crystal & symmetry & case & theory & remark & E_vac − E_CBM [eV] \\
\hline
MoSeTe & P3m1, trigonal & freestanding sheet, 2-layer & DFT-LDA & doubtful & 4.81 \\
Sc4GaN5 (110) surface & C2/m, monoclinic & 11.9 Å thin film & GGA-PBEsol & - & 2.87 \\
GeSb2Se4 & - & sheet & PBE0@PBE & doubtful & 4.39 \\
GeSi2N4 (010) surface & P2_1/m, monoclinic & 7.4 Å thin film & GGA-PBE & - & 4.73 \\